Calculated properties

1. Sn2Si3Ge5 in R3m, #160: DFT-HSE06 calculated band gap 0.37 eV
2. WVNbZr in F-43m, #216, cell parameters taken from TiNbVW: DFT-r2SCAN EPC constant λ 1.168, 300 K electron mean free path 2.196 nm
3. Al3B3As4Sb2 in P3m1, +1.5% biaxial strain in the (0001) plane, other dimensions held: DFT-r2SCAN (remark: without LO-TO splitting) highest optical phonon frequency at Γ 610 cm-1
4. HgPtTi in P4/nmm, #129, cell parameters taken from TiPtAu: DFT-r2SCAN (remark: without LO-TO splitting) highest optical phonon frequency at Γ 298 cm-1